polar orthorhombic HfO<sub>2</sub> (Pca2<sub>1</sub>), Ti-for-Hf substitution complexed with a C-for-O substitution, charge +1, spin 1/2, on the O site with 3 Hf at a mean 2.10 Å, about C1 symmetry, nucleus: O with 3 Hf at 2.12 to 2.22 Å and 1 Ti at 2.19 Å, 2.91 Å from the atom with the most spin by r²SCAN on HSE06 geometries (remark: this charge is never the stable one; the electron may be partly the host's own; in a test radical the isotropic part was over 25% off the all-electron value) -> isotropic hyperfine parameter a for ¹⁷O -8.93 MHz, ¹⁷O dipolar hyperfine coupling T (A∥ = a<sub>iso</sub> + 2T) -2.40 MHz